Calculated properties

compound, space group, case, functional, remark, DOS within ~0.2 eV of E_F [states/eV per atom]
Ni2Cu3, No. 71, -, DFT (PBEsol), doubtful, 0.757
WC-type NbN(11-20) slab, -, 10.3 Å thick film, DFT (PBE), -, 0.454